Computed values

The point defect Sb_{Pt} in monoclinic PtS2O8 [C2/m] (1/4 substitution) was studied in HSE06+D3(BJ), where its calculated gap between filled and empty levels equals 1.360 eV, its net spin moment of the cell equals 1 μB and its largest spin moment on one atom equals 0.372 μB.
Within HSE12s, RuRhAlSi [F-43m] is found to have a density of states within about 0.2 eV of the Fermi level of 0.197 states/eV per atom and a mean Fermi velocity of 3.806 10⁵ m/s.
Within HSE06, monoclinic Cd5HgO6 [C2/m] (remark: doubtful) is found to have a calculated band gap of 0.30 eV.
Within HSE06, Cl substituting for S in RhBiS2 [R-3m] (1 in 14) is found to have a substitution energy of 0.19 eV.
Within r2SCAN+rVV10, a neutral Sb vacancy in Zr5Sb3S [P-31m] (54-atom cell, from the pure elements) is found to have a defect formation energy of 3.37 eV.
A neutral O vacancy (site 4 of 8) in LiNb3O8 [P1] (36-atom cell, from the pure elements) was studied in r2SCAN+D3(BJ) (remark: doubtful: it includes the strain energy of another functional's geometry), where its defect formation energy equals 5.39 eV.
Within HSE06, a neutral Al vacancy in CaIrGaAl [R3m] (52-atom cell) is found to have a density of states within about 0.4 eV of the Fermi level of 0.332 states/eV per atom.
rhombohedral Sb10Se3 [R-3m] was studied in rVV10, where its density of states within about 0.4 eV of the Fermi level equals 0.173 states/eV per atom.
Within PBEsol, tetragonal Pd6SnTe2 [I4mm] is found to have a density of states within about 0.2 eV of the Fermi level of 0.395 states/eV per atom.
The point defect Sb_{W} (site 2 of 4) in rhombohedral WSiC2 [R3m] (Sb doping level: 25%) was studied in rVV10, where its density of states within about 0.4 eV of the Fermi level equals 0.362 states/eV per atom.
The (010) face of monoclinic Bi3AsSe2 [C2/c] (film thickness 6.9 Å) was studied in HISS (remark: doubtful), where its density of states within about 0.2 eV of the Fermi level equals 0.281 states/eV per atom.
hexagonal Ti6InSb2 [P-62m] was studied in MACE-MPA-0 (machine-learned potential) (remark: without LO-TO splitting), where its top optical phonon equals 267 cm⁻¹.